Computed values

We ran RPBE on rescaled r²SCAN geometries on a freestanding [100]-oriented nanowire, 1.58 nm in diameter, of AlPt [P213] (66 atoms per unit cell, composition Al33Pt33) (remark: not checked against measurements) and found that its excess energy over the bulk crystal (0 K) is 0.348 eV/atom and its excess energy per nominal surface area (0 K) is 1.48 J/m². We ran RPBE on rescaled r²SCAN geometries on a freestanding [100]-oriented nanowire, 0.8 nm in diameter, of dimolybdenum nitride [I41/amd] (18 atoms per unit cell, composition Mo12N6) (remark: not checked against measurements; partly reconstructed from the ideal cut) and found that its excess energy over the bulk crystal (0 K) is 0.673 eV/atom and its excess energy per nominal surface area (0 K) is 1.78 J/m².